When the aqueous conversion of [As(C4H2O6)(OH)3]²⁻ (octahedral, singlet, ligand bound by 2 alcohol O and 1 carboxyl O) to [AsO(C4H3O6)(OH)2]²⁻ (trigonal bipyramidal, singlet, ligand bound by 1 alcohol O and 1 carboxyl O, protonated at alcohol O) (balanced by liquid water; ligand, in any protonation state: L-tartrate) is calculated with PBE0-D3(BJ)/SMD//B3LYP-D4 with no outer waters (remark: not checked against measurements), the standard Gibbs energy change at 25 °C is 8.8 kJ/mol.